Computed values

crystal  symmetry  method  remark  result
Bi2RuAlO6  R-3m  PBEsol+U  -  computed band gap 0.00 eV
FeSeSN3Cl2  P-1  r2SCAN+rVV10  doubtful  electron effective mass 1.67 electron masses
CrRu2Rh6  C2/m  r2SCAN  -  volume 13.4 Å³ per atom
Sr2Ge3Se8  C2/m  MACE-MPA-0 (machine-learned potential)  doubtful: it relaxed to a cell whose proportions differ from the given one's by over 8%  formation energy -0.62 eV per atom